Calculated properties

NaIn2Br3 [C2/c], C2 order with 56% unlike pairs by DFT-PBEsol (remark: doubtful: it relaxed to a cell whose proportions differ from the given one's by over 8%) -> polycrystalline longitudinal sound velocity 2.423 km s⁻¹, polycrystalline shear wave velocity 1.208 km s⁻¹, θ_D from the mean sound velocity 127.7 K
ordered W0.125Mo0.875 [Fm-3m] by EAM (force field) (remark: doubtful: the cell is unstable against strain in DFT) -> polycrystalline longitudinal sound velocity 4.494 km s⁻¹, polycrystalline shear wave velocity 2.297 km s⁻¹, θ_D from the mean sound velocity 295.9 K
CoIr3 [Pm-3m] by PET-OMat-S (machine-learned potential) -> polycrystalline longitudinal sound velocity 5.060 km s⁻¹, polycrystalline shear wave velocity 2.947 km s⁻¹, θ_D from the mean sound velocity 407.3 K
CoO6PPb2 [Fm-3m] by MACE-MPA-0 (machine-learned potential) -> polycrystalline longitudinal sound velocity 4.748 km s⁻¹, polycrystalline shear wave velocity 2.154 km s⁻¹, θ_D from the mean sound velocity 320.8 K
LiZrPdGa [P-43m] by MACE-MPA-0 (machine-learned potential) -> polycrystalline longitudinal sound velocity 4.341 km s⁻¹, polycrystalline shear wave velocity 2.159 km s⁻¹, θ_D from the mean sound velocity 287.0 K
GeMnRhTi [F-43m] by PET-OMat-S+D3(BJ) (machine-learned potential) -> polycrystalline longitudinal sound velocity 6.445 km s⁻¹, polycrystalline shear wave velocity 3.603 km s⁻¹, θ_D from the mean sound velocity 508.7 K
half-Heusler GeInLi [F-43m] by MACE-MPA-0 (machine-learned potential) -> polycrystalline longitudinal sound velocity 3.799 km s⁻¹, polycrystalline shear wave velocity 2.084 km s⁻¹, θ_D from the mean sound velocity 248.7 K
Co5Hg [Cmmm] by DFT-r2SCAN -> polycrystalline longitudinal sound velocity 4.498 km s⁻¹, polycrystalline shear wave velocity 2.027 km s⁻¹, θ_D from the mean sound velocity 294.1 K
CoRh6Pd [P4/mmm] by DFT-PBEsol -> polycrystalline longitudinal sound velocity 6.097 km s⁻¹, polycrystalline shear wave velocity 3.374 km s⁻¹, θ_D from the mean sound velocity 472.1 K
Co2Ni3Pt2 [C2/m] by DFT-PBEsol -> polycrystalline longitudinal sound velocity 5.338 km s⁻¹, polycrystalline shear wave velocity 2.818 km s⁻¹, θ_D from the mean sound velocity 411.2 K
AgTa3 [Pm-3n] by PET-MAD-S 1.6 (machine-learned potential) -> polycrystalline longitudinal sound velocity 3.984 km s⁻¹, polycrystalline shear wave velocity 1.819 km s⁻¹, θ_D from the mean sound velocity 233.9 K
Al2CoRh [Fm-3m] by MACE-MPA-0 (machine-learned potential) -> polycrystalline longitudinal sound velocity 6.828 km s⁻¹, polycrystalline shear wave velocity 3.818 km s⁻¹, θ_D from the mean sound velocity 542.7 K
Au2Si [Fm-3m] by PET-OMat-S (machine-learned potential) -> polycrystalline longitudinal sound velocity 3.336 km s⁻¹, polycrystalline shear wave velocity 1.493 km s⁻¹, θ_D from the mean sound velocity 189.7 K
CoTa7 [Im-3m] by EAM (force field) -> polycrystalline longitudinal sound velocity 3.972 km s⁻¹, polycrystalline shear wave velocity 1.905 km s⁻¹, θ_D from the mean sound velocity 246.9 K
FeIr3Ni2 [Cmmm], on the lattice of FeCo3Ni2 by DFT-PBEsol -> polycrystalline longitudinal sound velocity 7.058 km s⁻¹, polycrystalline shear wave velocity 3.704 km s⁻¹, θ_D from the mean sound velocity 562.7 K
WRh3 [Pm-3m] by DFT-PBEsol -> polycrystalline longitudinal sound velocity 6.137 km s⁻¹, polycrystalline shear wave velocity 3.460 km s⁻¹, θ_D from the mean sound velocity 476.6 K